Compound & Space group & Method & Remark & Result \\
\hline
BaSbS$_{2}$F & #4 & r2SCAN+rVV10 & - & heat of formation -2.00 eV/atom \\
RhIrO$_{4}$ & #109 & r²SCAN & the magnetic order is undecided & net magnetization 0.05 Bohr magnetons per atom \\
potassium tetrachloroborate (KBCl$_{4}$) & #62 & r²SCAN & - & heat of formation -1.53 eV/atom \\
Sc3Tc & P4/mmm & r²SCAN & - & net magnetization 0.00 Bohr magnetons per atom \\